DFT results

According to HSE, trigonal SnGe₇C₄ (P3m1) (+1% uniaxial strain along [11-20]) has a calculated band gap Eg of 0.00 eV. At the r²SCAN level, monoclinic Au₄SnSiS₆ (Cm) (remark: without LO-TO splitting) shows a highest phonon wavenumber at q = 0 (without LO–TO splitting) of 520 cm^-1. According to HSE, In (I4/mmm) (-0.8% uniaxial strain along [110]) has a density of states within about 0.2 eV of the Fermi energy of 0.371 states/eV per atom and a Fermi-surface average of vF of 17.97 10⁵ m/s. According to HSE, tetragonal MgZnSSe (P4/mmm) has an E_form of -1.03 eV/atom. According to PET-OMAD-S (machine-learned potential), orthorhombic SnGeSi₆ (Pmm2) (at 2 GPa) (remark: without LO-TO splitting) has a highest phonon wavenumber at q = 0 (without LO–TO splitting) of 488 cm^-1. According to BEEF-vdW, HfTiSe2Te2 (P-3m1) has a density of states within about 0.2 eV of the Fermi energy of 0.484 states/eV per atom, a Hill-averaged shear modulus GH of 16.25 GPa, a VRH-averaged elastic modulus E of 38.59 GPa, a second-order elastic constant C11 of 75.33 GPa, a second-order elastic constant C12 of 12.67 GPa and a second-order elastic constant C13 of 5.45 GPa. At the GGA-PBEsol level, BN (F-43m) (+0.8% biaxial strain in the (110) plane) shows a ΔE vs. the undeformed cell of 2.295 meV/atom and a ⟨σ∥⟩ (tension positive) of 7.953 GPa. At the LDA level, rhombohedral Cd₅S₄Se (R3m) shows a calculated direct gap Eg,dir of 0.547 eV. According to LDA, triclinic SnGe₇Si₄ (P1) (+1.6% biaxial strain in the (001) plane) has a ΔE vs. the undeformed cell of 6.028 meV/atom and a ⟨σ∥⟩ (tension positive) of 2.630 GPa. According to r²SCAN+D3(BJ), monoclinic Bi₂Se₂ICl (Cm) has an E_form of -0.69 eV/atom. According to GGA-PBEsol, rhombohedral Mg₂Ga₃AlO₈ (R3m) (-2.25% biaxial strain in the (0001) plane) (remark: without LO-TO splitting) has a highest phonon wavenumber at q = 0 (without LO–TO splitting) of 742 cm^-1. At the GGA-PBEsol level, rhombohedral CsOsF₆ (R-3) (+1.5% uniaxial strain along [1-100]) shows a frequency of the lowest Γ-point optical mode (negative values denote imaginary frequencies) of 39.41 cm^-1. According to r²SCAN, tetragonal Mg₂AgGaTe₄ (I-42m) (+1.5% uniaxial strain along [001]) has a V/N of 32.4 Å³/atom. At the HSE level, cubic PdNiIn₂ (Fm-3m) shows a V/N of 16.4 Å³/atom. According to HSE, tetragonal SnSi₄C₅ (I-4m2) has a calculated band gap Eg of 1.94 eV. According to r²SCAN, hexagonal TiCoGe (P-62m) (-1.2% uniaxial strain along [11-20]) has a frequency of the lowest Γ-point optical mode (negative values denote imaginary frequencies) of 21.87 cm^-1. At the rigid-ion Morse (force field) level, rhombohedral Ba₃NiO₄ (R-3c) (-1.2% uniaxial strain along [11-20]) shows a frequency of the lowest Γ-point optical mode (negative values denote imaginary frequencies) of 36.97 cm^-1. According to EAM (force field), Mo2W5 (R-3m) has a V/N of 15.9 Å³/atom. According to GGA-PBEsol, In4S2TeSe3 (P1) (remark: doubtful) has an orientationally averaged effective hole mass (harmonic average) of 0.346 m0. According to HSE, tetragonal Mg₄Bi₂O (I4/mmm) has a calculated direct gap Eg,dir of 1.062 eV, a Hill-averaged shear modulus GH of 29.98 GPa, a VRH-averaged elastic modulus E of 77.10 GPa, a second-order elastic constant C11 of 101.7 GPa, a second-order elastic constant C12 of 25.18 GPa and a second-order elastic constant C13 of 45.87 GPa. According to LDA, tetragonal Pd₅ZnP (P4/mmm) has a density of states within about 0.2 eV of the Fermi energy of 0.377 states/eV per atom. According to HISS, triclinic MnCr₂Se₄ (P-1) (-3% biaxial strain in the (001) plane, other dimensions held) (remark: doubtful) has a largest atomic spin magnetic moment of 4.562 Bohr magnetons, a ΔE vs. the undeformed cell of 20.90 meV/atom and a ⟨σ∥⟩ (tension positive) of -5.711 GPa. According to MS-PBEl, CaYPd6Au4 (Immm) has an E_form of -0.53 eV/atom. According to r²SCAN+rVV10, orthorhombic MgZr₂O₅ (Cmcm) has a calculated direct gap Eg,dir of 5.030 eV.